(100)-oriented Ta<sub>2</sub>RuPt surface (space group I4/mmm), 6.1 Å thick; r2SCAN+D3(BJ)-ATM+SOC; surface energy: 3.18 J m-2
NbW (space group Cmmm), (010) surface, 11.3 Å film; WC (remark: doubtful: it includes the strain energy of another functional's geometry); surface energy: 2.91 J m-2
(010)-oriented Ca<sub>2</sub>AgCu<sub>2</sub> surface (space group C2/c), 8.4 Å thick; DFT (LDA) (remark: doubtful: it includes the strain energy of another functional's geometry); surface energy: 0.94 J m-2
(100)-oriented ZrNi<sub>2</sub>In<sub>5</sub> surface (space group I4/mmm), 10.8 Å thick; DFT (r2SCAN); surface energy: 1.09 J m-2
LiO3 (space group Imm2), (010) surface, 9.9 Å film; HISS (remark: doubtful: it includes the strain energy of another functional's geometry); surface energy: 0.46 J m-2
(001)-oriented Y<sub>5</sub>SnS<sub>4</sub> surface (space group I4/m), 11.2 Å thick; MACE-MPA-0 (machine-learned potential); surface energy: 0.50 J m-2
(010)-oriented Pt<sub>2</sub>B surface (space group Fddd), 4.3 Å thick; r2SCAN+SOC (remark: doubtful: it includes the strain energy of another functional's geometry); surface energy: 1.65 J m-2
(100)-oriented FrAuI<sub>2</sub>Cl surface (space group I4/mmm), 12.2 Å thick; PET-MAD-S 1.6 (machine-learned potential); surface energy: 0.21 J m-2
(10-10)-oriented La<sub>6</sub>InSn<sub>2</sub> surface (space group P-62m), 22.6 Å thick; DFT (r2SCAN); surface energy: 0.85 J m-2
(010)-oriented Ba<sub>2</sub>CN<sub>2</sub>I<sub>2</sub> surface (space group C2/m), 9.5 Å thick; r2SCAN+SOC (remark: doubtful: it includes the strain energy of another functional's geometry); surface energy: 0.25 J m-2
(110)-oriented AuCu<sub>3</sub> surface (space group Pmmm), 8.6 Å thick; PET-OMat-S (machine-learned potential); surface energy: 1.16 J m-2
(101)-oriented RuCuAl<sub>4</sub> surface (space group P4/mmm), 10.0 Å thick; DFT (r2SCAN) (remark: doubtful: it includes the strain energy of another functional's geometry); surface energy: 1.31 J m-2
(10-10)-oriented UCoAl surface (space group P-62m), 16.7 Å thick; SevenNet-l3i5 (machine-learned potential); surface energy: 1.53 J m-2
(010)-oriented Ca<sub>3</sub>Ga<sub>2</sub>Ge<sub>4</sub> surface (space group C2/m), 6.1 Å thick; DFT (LDA) (remark: doubtful: it includes the strain energy of another functional's geometry); surface energy: 1.02 J m-2
Pd2Ni2Zn3 (space group R-3m), (10-11) surface, 3.5 Å film; DFT-PBEsol; surface energy: 1.76 J m-2
(110)-oriented Au<sub>6</sub>Ag<sub>2</sub>Ge surface (space group Cmmm), 13.8 Å thick; r2SCAN+SOC; surface energy: 0.91 J m-2